Calculated properties

At the PET-OMat-S+D3(BJ) (machine-learned potential) level, Al₂NP (space group Amm2) (remark: doubtful: it relaxed to a cell whose proportions differ from the given one's by over 8%) shows a lowest optical-branch frequency at the BZ center (negative for an imaginary mode) of -255.8 cm⁻¹. At the LDA (VWN) level, Zr₃Mn₃Bi₂ (space group R32) (no spin) shows a DOS within ~0.4 eV of E_F of 1.198 states/eV per atom.